MgCdZnO3 (P6_3mc, hexagonal) by LDA → volume 12.8 Å³ per atom
CrIrSe (Cmcm, orthorhombic) by LDA → volume 16.9 Å³ per atom
SrAl4 (I4/mmm, tetragonal) by r²SCAN+rVV10 → volume 21.7 Å³ per atom
CaGeP2 (I-42d, tetragonal) by LDA → volume 21.8 Å³ per atom
K2NiF2Br2 (C2/m, monoclinic) by r²SCAN → volume 22.2 Å³ per atom
LaIn2SbTe6 (Pm, monoclinic) by rVV10 → volume 37.8 Å³ per atom
Zn3GeAl (P6_3mc, hexagonal) by r²SCAN → volume 15.7 Å³ per atom
GaBNAs (P-6m2, hexagonal), (0001) plane strained biaxially by +0.5% by r²SCAN+D3(BJ) → volume 16.2 Å³ per atom